ordered Sn0.5Ge0.5O2 (Cmmm, #65), uniaxial strain ε = -1.2% along [010]
functional: rigid-ion Morse (force field)
lowest optical phonon frequency at Γ (imaginary shown as negative): 173.0 1/cm

SrCaVO4 (strontium calcium vanadium oxide) (I4mm, #107)
functional: DFT (LDA)
cell volume per atom: 12 Å³ per atom

TiNbC2 (titanium niobium carbide) (P4/mmm, #123)
functional: DFT-PBE
bulk modulus B: 278 GPa

PrLa3MnPt (I-4m2)
functional: DFT-PBE
heat of formation: -0.3 eV/atom

ordered Cd0.25Zn0.75O (Cm, #8)
functional: MACE-MPA-0 (machine-learned potential)
cell volume per atom: 13 Å³ per atom

CsRb2Cr2F9 (cesium rubidium chromium fluoride) (P63/mmc, #194)
functional: DFT-r2SCAN
largest single-site spin moment (m_max): 2.840 μB

wurtz-stannite Cu2MgSiS4
functional: PBE0
theoretical minimum vertical band gap: 3.687 eV
experimental value: band gap 3.2 eV (orthorhombic)

Tl2FeGaF7 (thallium iron gallium fluoride) (Imma, #74)
functional: PBE+U
largest single-site spin moment (m_max): 3.780 μB

HfTaNbC3 (hafnium tantalum niobium carbide) (P3m1, #156), uniaxial strain ε = -2% along [0001]
functional: rev-vdW-DF2
N(E) within ~0.2 eV of E_F: 0.257 states/eV per atom
strain-induced change in total energy: 6.798 meV/atom
σ (uniaxial, tension positive): -9.523 GPa

NbP (P-6m2)
functional: BLYP
N(E) within ~0.2 eV of E_F: 0.344 states/eV per atom

BaSrZr2O6 (barium strontium zirconium oxide) (P4/mmm, #123)
functional: PBEsol0
theoretical minimum vertical band gap: 5.493 eV

Ti-Mo compound TiMo7 (C2/m, #12)
functional: DFT (LDA)
N(E) within ~0.2 eV of E_F: 0.494 states/eV per atom

FeNiB2 (iron nickel boride) (Pmn21, #31), (001) in-plane biaxial strain of -1.2%
functional: DFT-PBE
longest Fe bond length in the first coordination shell: 2.154 Å
out-of-plane strain ε_⊥ for the (001) orientation: 1.057 %

double perovskite ZrLa2MgO6
functional: MACE-MPA-0 (machine-learned potential)
heat of formation: -3.5 eV/atom

monoclinic CoGe (C2/m)
functional: DFT-PBEsol
minimum Co–neighbor distance d_min: 2.348 Å

ordered BeTe0.75Se0.25 (P-43m, #215)
functional: DFT-PBEsol
heat of formation: -0.4 eV/atom